AlO6ScTe in P321 | r2SCAN meta-GGA | volume: 11 Å³/atom
Be2Ga5Hf12Sb9Ti8 in P-62m | DFT (PBEsol) | bulk modulus: 131 GPa
AlInSb2 in I-42d, temperature: 300, bands: hse06, carriers: holes, doping: 19 | strained cells' levels (r²SCAN, without spin-orbit coupling) | holes' deformation potential: 1.6 eV
IrPt2Se5Te in P2/m | HSE06 hybrid DFT | calculated least direct gap: 0.68 eV
Tl5V3O12 in C2/c | r²SCAN+U | formation energy: -1.7 eV/atom
C4OScTi4 in P4/nmm | r2SCAN meta-GGA | phonon-limited resistivity at 300 K along the best direction in r2SCAN, with any correction for spin-orbit coupling: 24.18 μΩ cm
MgNiO2 in P4/mmm, temperature: 300 | Boltzmann equation in PET-OMat, on a structure that the potential relaxed and DFT didn't | mean lattice thermal conductivity at 300 K by the Boltzmann equation in a learned potential: 32.06 W/(m K) | lattice thermal conductivity in its best direction at 300 K by the Boltzmann equation in a learned potential: 32.80 W/(m K) | lattice thermal conductivity in its worst direction at 300 K by the Boltzmann equation in a learned potential: 30.58 W/(m K) | ratio of the best direction's lattice thermal conductivity to the worst's at 300 K by the Boltzmann equation in a learned potential: 1.07 | mean lattice thermal conductivity with one isotope of each element at 300 K by the Boltzmann equation in a learned potential: 33.28 W/(m K) | mean width of the phonons, as a share of their frequency, at 300 K by the Boltzmann equation in a learned potential: 1.56 %
Ba2Ge3Hf2O12 in P212121 | r2SCAN meta-GGA | calculated band gap: 4.8 eV